DFT results

When the reaction HfCp(NMe2)3 → C11H22HfN3* + H* (by C-H scission; HfCp(NMe2)3 = (cyclopentadienyl)tris(dimethylamido)hafnium) at a full inhibitor layer of hexafluoroacetylacetone (enol) (bound by Hhfac → C5HO2F6* + ½ H2; 2.0 per nm²), less one molecule per cell, on bare tungsten(110) (10 Pa gas pressure, 1.48 nm² cell) is calculated with transition-state theory on rev-vdW-DF2//r²SCAN+rVV10 (remark: not checked against measurements; an unconfirmed saddle; with estimated vibrations), the E<sub>a</sub>(from adsorbed state, 250 °C) in the Arrhenius rate law is 1.09 eV, the log10 k<sub>fwd</sub> (k<sub>fwd</sub> in s⁻¹, adsorbed reactant) at 250 °C is 2.6, the log10(k<sub>rev</sub>/s⁻¹) at 250 °C is 0.7 and the log10 of the reaction probability at 250 °C is 0.0.
We ran transition-state theory on HSE06-D3(BJ)//r²SCAN+rVV10 on the reaction O-H* + SiMe2(C2H4CF3)(NMe2) → O-SiMe2(C2H4CF3)* + HNMe2 (SiMe2(C2H4CF3)(NMe2) = (dimethylamino)dimethyl(3,3,3-trifluoropropyl)silane) on SiOCH, modeled as methylated amorphous SiO<sub>2</sub> with 2.8 Si-CH<sub>3</sub> and 1.4 OH per nm² (10 Pa gas pressure, 1.45 nm² cell) (remark: r2SCAN+rVV10 missed its lab check on sticking probabilities; one patch of a glass that a learned potential made; the slab may have a lower form) and found that its E<sub>a</sub>(from adsorbed state, 250 °C) in the Arrhenius rate law is 0.61 eV, its log10 k<sub>fwd</sub> (k<sub>fwd</sub> in s⁻¹, adsorbed reactant) at 250 °C is 5.4, its log10(k<sub>rev</sub>/s⁻¹) at 250 °C is -2.2 and its log10 of the reaction probability at 250 °C is -5.1.
We ran transition-state theory on optB88-vdW//r²SCAN+rVV10 on the reaction HfCl4 → HfCl3* + Cl* at a full inhibitor layer of butanethiol (bound by BuSH → C4H9S* + ½ H2; 5.7 per nm²), less one molecule per cell, on bare ruthenium(0001) (10 Pa gas pressure, 1.57 nm² cell) (remark: not checked against measurements; from a constrained structure, not a true saddle; the top may be a constrained point on the way into the layer; with estimated vibrations) and found that its E<sub>a</sub>(from adsorbed state, 250 °C) in the Arrhenius rate law is 0.68 eV, its log10 k<sub>fwd</sub> (k<sub>fwd</sub> in s⁻¹, adsorbed reactant) at 250 °C is 5.5, its log10(k<sub>rev</sub>/s⁻¹) at 250 °C is 3.6 and its log10 of the forward rate per site in s⁻¹ at 250 °C, ignoring the reverse reaction is -2.4.
We ran transition-state theory on r²SCAN+rVV10 on the reaction [C6H13S]* + MoCl5 → Cl* + [C6H13S]MoCl4 at a full inhibitor layer of hexanethiol (bound by HexSH → C6H13S* + ½ H2; 5.6 per nm²) on clean TiN(100) (10 Pa gas pressure, 1.78 nm² cell) (remark: not checked against measurements; a higher saddle may lie on the way; from a constrained structure, not a true saddle; the adsorbed precursor is ionized, so this holds only at about one per cell; with estimated vibrations) and found that its E<sub>a</sub>(from adsorbed state, 400 °C) in the Arrhenius rate law is 2.14 eV, its log10 A (s⁻¹), reaction from the adsorbed state, 400 °C is 11.3 and its log10 k<sub>fwd</sub> (k<sub>fwd</sub> in s⁻¹, adsorbed reactant) at 400 °C is -4.7.